Calculated properties

| formula | symmetry | system | theory | remark | result |
|---|---|---|---|---|---|
| amorphous InGaZnO4 | - | Ga atom (bonded to 4 O; 3.87 Å from the defect) at an O vacancy (charge +2; the missing O was bonded to 2 Ga and 1 Zn; nearest metals Ga at 2.3 Å, Zn at 2.4 Å, Ga at 2.4 Å, Ga at 3.1 Å and In at 3.5 Å) | r2SCAN meta-GGA | such values missed their lab check; a learned potential made the glass | C_Q(⁷¹Ga) -11.1 MHz; EFG asymmetry parameter η 0.18 |
| Mo | Im-3m | F in an interstitial site at the coherent twin boundary with (112) twin plane | r2SCAN meta-GGA | not checked against measurements; may not be converged with the cell's size | minimum segregation energy over the fault sites (E_seg < 0 when bound) -1.351 eV |
| monoclinic HfO2 | - | Ti(i), charge +4, atom: Ti with 5 O at 1.83 to 1.97 Å and 2 Hf at 2.62 to 2.83 Å, part of the defect | r²SCAN ΔSCF | such values missed their lab check, which had only other elements; less sure, as charge may have moved towards the hole | ΔEB(Ti 2p) relative to Ti_Hf (q = 0) 0.34 eV; final-state screening term in ΔEB(Ti 2p) relative to Ti_Hf(q = 0) 0.19 eV |
| F-covered α-cristobalite SiO2(101) (F coverage = 4.9 nm⁻²) | - | Cl atom (bonded to Hf; one of 4 alike) of intact adsorbed HfCl4, θ = 0.61 nm⁻² | HSE06 ΔSCF on r²SCAN+rVV10 geometries | not checked against measurements | ΔBE(Cl 2p3/2) vs. Cl bonded to Hf in HfCl4(g) -0.81 eV |
| Cu2O(100) with 5.6 bridging OH/nm² (model of native copper oxide) | - | reaction Ru(cymene)(chd) → Ru(cymene)* + chd (with one of the surface's OH pulled off it and onto the Ru in the product's settled form; Ru(cymene)(chd) = (1,3-cyclohexadiene)(p-cymene)ruthenium), 1.43 nm² surface unit cell, gas-phase pressure of 10 Pa | transition-state theory on optB88-vdW//r²SCAN+rVV10 | r2SCAN+rVV10 missed its lab check on sticking probabilities; a higher saddle may lie on the way; a lower path may exist; crowded by its periodic images; the saddle may be that of another motion; with estimated vibrations | Ea(from adsorbed state, 250 °C) in the Arrhenius rate law 2.32 eV; log10 of the first-order rate constant for reaction of the adsorbed species, in s⁻¹, at 250 °C -11.1 |
| interstitial Sb in a-SiN:H with 20 at.% H | - | defect charge 0, ensemble average over cells | HSE06 on r²SCAN geometries | not checked against measurements; the glass is a bond-switching model; a lower path may be missing | Em for migration 10 Å away from the lowest-energy site 3.94 eV |
| clean (0001) surface of ruthenium | - | reaction EtSH → SEt* + H* (by S-H scission; EtSH = ethanethiol), slab cell with a surface area of 1.01 nm² | rev-vdW-DF2//r²SCAN+rVV10 | not checked against measurements | final-state energy with products adsorbed, relative to reactants at infinite separation -3.01 eV |
| H-transfer step from adsorbed CH3C(CH)OH to the Pt(111) surface, CH3C(CH)OH* → CH2C(CH)OH* + H* | - | - | optB88-vdW//rev-vdW-DF2 | not checked against measurements | ΔEr (each adsorbed species calculated separately) 0.10 eV |